{"formula": "SrInAgSSe2", "sg": "Cmcm", "xc": "GW (G0W0 from HSE06)", "calculated min. direct gap [eV]": 1.411}
{"formula": "La2SnBr2", "sg": "R-3m", "xc": "HSE06+D3", "calculated min. direct gap [eV]": 0.839}
{"formula": "O10 S1 Se1 Sn2", "sg": "C2, #5", "case": "at 6 GPa", "xc": "DD-r2SCANH", "calculated min. direct gap [eV]": 6.265}
{"formula": "Al1 Rh1 Ru1 Ti1", "sg": "F-43m, #216", "xc": "TPSS", "remark": "doubtful: the gap is so narrow that the bands may be crossed or inverted", "calculated min. direct gap [eV]": 0.054}